Computed values

| compound | space group | system | method | me* [mₑ] |
|---|---|---|---|---|
| Sb4SSe3Te2 | R3m | -1% biaxial strain in the (0001) plane | HSE06+D3 | 0.18 |